{"formula": "Mo2 N4 Ta1 W1", "sg": "#156", "case": "+0.5% strain applied along the [0001] axis", "xc": "PBEsol", "average lateral strain [%]": -0.119}